First-principles data

| Compound | Space group | System | Method | Remark | Result |
|---|---|---|---|---|---|
| Ni4Co2AuIn3 | Pm | biaxial ε_∥ = +0.75%, (001) plane | DFT-r2SCAN | - | electronic density of states near the Fermi level (within about 0.2 eV) 0.596 states/eV per atom; spin polarisation of the electronic states near the Fermi level -26.33 %; maximum local spin moment 2.087 μ_B |
| rock salt yttrium monoselenide | - | ε_[001] = +0.8%, uniaxial | PBEsol+SOC | - | electronic density of states near the Fermi level (within about 0.2 eV) 0.520 states/eV per atom; mean carrier speed at the Fermi energy 8.060 10⁵ m/s |
| CoSiPt4 | Cmmm | - | AM05 | - | electronic density of states near the Fermi level (within about 0.2 eV) 0.784 states/eV per atom; spin polarisation of the electronic states near the Fermi level -27.74 %; maximum local spin moment 1.422 μ_B |
| epsilon-Ag3Sn | Pmmn | biaxial ε_∥ = +2%, (100) plane | rMS-RPBEl | doubtful | electronic density of states near the Fermi level (within about 0.2 eV) 0.285 states/eV per atom |
| Cu2NiSn | P4/mmm | ε_[110] = -3%, uniaxial | r2SCAN+rVV10 | - | electronic density of states near the Fermi level (within about 0.2 eV) 0.395 states/eV per atom; mean carrier speed at the Fermi energy 7.736 10⁵ m/s; uniaxial normal stress (compression negative) -6.896 GPa |
| Ti4AlN4 | I4/m | - | r2SCAN+rVV10 | - | electronic density of states near the Fermi level (within about 0.2 eV) 0.421 states/eV per atom |
| Nb3Ru4Zn | R-3m | - | optB86b-vdW | - | electronic density of states near the Fermi level (within about 0.2 eV) 0.608 states/eV per atom |
| TiTaCr4 | F-43m | - | DFT (LDA) | - | electronic density of states near the Fermi level (within about 0.2 eV) 0.659 states/eV per atom |
| In2AuSb | Amm2 | - | DFT-r2SCAN | - | electronic density of states near the Fermi level (within about 0.2 eV) 0.340 states/eV per atom; mean carrier speed at the Fermi energy 8.847 10⁵ m/s |
| fluorite-type PtSn2 | Fm-3m | +2.25% shear strain between [110] and [001] | AM05 | - | electronic density of states near the Fermi level (within about 0.2 eV) 0.339 states/eV per atom; mean carrier speed at the Fermi energy 8.790 10⁵ m/s; elastic strain energy 1.008 meV/atom; shearing stress 0.659 GPa |
| PdAl2 | Fm-3m | -1% biaxial strain in the (110) plane | DFT-r2SCAN | - | electronic density of states near the Fermi level (within about 0.2 eV) 0.366 states/eV per atom; mean carrier speed at the Fermi energy 11.07 10⁵ m/s; elastic strain energy 1.518 meV/atom; avg. in-plane stress (+ = tension) -1.687 GPa |
| VSn | P2_13 | using the VGe cell parameters | BEEF-vdW | - | electronic density of states near the Fermi level (within about 0.2 eV) 0.563 states/eV per atom |
| RuNi2Pt2Pd | P4/mmm | -1% biaxial strain in the (001) plane | DFT (LDA) | - | electronic density of states near the Fermi level (within about 0.2 eV) 1.579 states/eV per atom; spin polarisation of the electronic states near the Fermi level -29.29 %; maximum local spin moment 0.439 μ_B |
| Y3Te2S2 | C2/m | - | DFT-PBEsol | - | electronic density of states near the Fermi level (within about 0.2 eV) 0.384 states/eV per atom |
| Ru4PtGa5 | P4/mmm | - | r2SCAN+SOC | - | electronic density of states near the Fermi level (within about 0.2 eV) 0.646 states/eV per atom |
| hexagonal zirconium ruthenium phosphide | - | under biaxial strain of +1% in the (11-20) plane, other dimensions fixed | LAK | doubtful: the average over energy may be far from the value at the Fermi level itself, and can even change the other way | electronic density of states near the Fermi level (within about 0.2 eV) 0.597 states/eV per atom |
| MnFe2Co3 | C2/m | - | DFT-PBEsol | doubtful | electronic density of states near the Fermi level (within about 0.2 eV) 1.062 states/eV per atom |
| rutile tungsten(IV) oxide | - | biaxial ε_∥ = +1%, (100) plane | OFR2 | - | electronic density of states near the Fermi level (within about 0.2 eV) 0.313 states/eV per atom; elastic strain energy 2.394 meV/atom; avg. in-plane stress (+ = tension) 3.558 GPa |
| Ga2B3N3P2 | I-4m2 | at 3 GPa | DFT-HSE06 | doubtful | electronic density of states near the Fermi level (within about 0.2 eV) 0.189 states/eV per atom |
| Ge6SiC | P3m1 | biaxial ε_∥ = -3.6%, (0001) plane | DFT-PBEsol | - | electronic density of states near the Fermi level (within about 0.2 eV) 0.107 states/eV per atom; elastic strain energy 32.00 meV/atom; avg. in-plane stress (+ = tension) -7.518 GPa |
| SrAuNiBiSb | P4/nmm | - | LDA (VWN) | - | electronic density of states near the Fermi level (within about 0.2 eV) 0.386 states/eV per atom |
| La2HfScGa4 | P4/mmm | - | DFT-r2SCAN | - | electronic density of states near the Fermi level (within about 0.2 eV) 0.599 states/eV per atom |
| Sr6ZnAl | Cmmm | - | HSEsol | - | electronic density of states near the Fermi level (within about 0.2 eV) 0.558 states/eV per atom |
| TaCu3Al | Cmcm | - | LAK | - | electronic density of states near the Fermi level (within about 0.2 eV) 0.328 states/eV per atom |